When tetragonal Ra₂SnO₄ (I4/mmm) is calculated with HSE, the magnetic moment per atom is 0.00 μ_B/atom.

When rhombohedral ordered Ba₀.₇₅Sr₀.₂₅ThO₃ (R3c) is calculated with r²SCAN, the mean atomic volume is 18.1 Å³ per atom.

We ran r²SCAN on the (001) face of triclinic Ni₁₆Pt₁₆Ge₆Si₂₄BAs (P1) (remark: on the Ge3B side of (001), O next to B, H to Pt) and found that its dissociation barrier of adsorbed H₂O (r2SCAN) is 0.36 eV, its ETS(H₂O dissociation, r²SCAN) is -0.26 eV and its energy of dissociatively adsorbed H₂O with adjacent fragments, using the r²SCAN functional is -1.17 eV.

When tetragonal Li₂MgGeS₄ (I-4) is calculated with r²SCAN, the compression modulus is 42 GPa.

When a neutral vacant Zn site in cation-ordered wurtzite Zn₃WN₄ is calculated with r²SCAN (remark: unsure), the vacancy-induced Δμ_tot is 0.00 μ_B.

When trigonal NaHf₂N₃ (P-3m1) is calculated with r²SCAN, the mean atomic volume is 12.6 Å³ per atom.

When the (100) face of monoclinic ordered Ba₀.₅Ca₀.₅H₂ (P2₁/m) is calculated with r²SCAN, the VBM depth below vacuum is 4.93 eV.

When the (011) surface of Mn4ScN5 (Immm) is calculated with GGA-PBEsol, the WF is 4.61 eV.

When triclinic Li₂Mg₂₇Zn₈Hf₂O₄₀ (P1) is calculated with r²SCAN, the computed energy band gap is 3.38 eV.

When cubic Hg₃As₂Se₆ (I-43m) is calculated with r2SCAN+rVV10, the magnetic moment per atom is 0.00 μ_B/atom.

When the (101) face of orthorhombic NaPd₃Si₂ (Imma) is calculated with r²SCAN, the surface energy per unit area is 1.25 J m⁻².

When In3Ge2Te6 (R-3m) (no spin) is calculated with r2SCAN+rVV10, the volumetric mass density is 6.45 g/cm^3, the cohesion energy is 3.09 eV atom⁻¹ and the total density of states (TDOS) at EF is 0.279 per eV per atom.

We ran r2SCAN+rVV10 on trigonal NaLu₂AgO₄ (P-3m1) and found that its volumetric mass density is 7.95 g/cm^3, its formation energy ΔEcp relative to the most competing phases is 13 meV per atom and its cohesion energy is 5.88 eV atom⁻¹.

When Sr7Pb2V2N6 (C2/m) is calculated with r2SCAN+rVV10, the computed energy band gap is 0.00 eV.

We ran GGA-PBEsol on trigonal Ta₇WSi₁₆ (P3₁21) and found that its computed energy band gap is 0.00 eV.

We ran GGA-PBEsol on tetragonal HfPd₂Zn₂ (I4/mmm) and found that its compression modulus is 151 GPa.

We ran r²SCAN on monoclinic Cu₃Cd₂Al₃Te₆Se₂ (P2) and found that its shear modulus μ is 23 GPa and its Young's modulus of elasticity is 60 GPa.

When FeNiB2 (Pmmn) is calculated with r²SCAN, the mean atomic volume is 7.9 Å³ per atom.

When monoclinic GeSeS (P2₁/c) is calculated with r2SCAN+rVV10, the mean atomic volume is 28.1 Å³ per atom.

We ran r²SCAN on hexagonal Ti₂PN (P6₃/mmc) and found that its volumetric mass density is 4.81 g/cm^3, its formation energy ΔEcp relative to the most competing phases is 58 meV per atom, its cohesion energy is 5.96 eV atom⁻¹ and its total density of states (TDOS) at EF is 0.21 per eV per atom.

We ran r²SCAN on the (001) surface of Na2Mo3Se4 (P-1) and found that its VBM depth below vacuum is 3.12 eV.

We ran r²SCAN on the (100) face of monoclinic AgPd₇O₁₂ (P2/m) and found that its surface energy per unit area is 1.17 J m⁻².

When tetragonal Al₂PI₃ (I-42d) is calculated with HSE, the computed min. direct gap is 2.85 eV.

When orthorhombic Mg₄TiN₄ (Cmcm) is calculated with r²SCAN, the volumetric mass density is 3.05 g/cm^3, the formation energy ΔEcp relative to the most competing phases is 123 meV per atom and the cohesion energy is 4.49 eV atom⁻¹.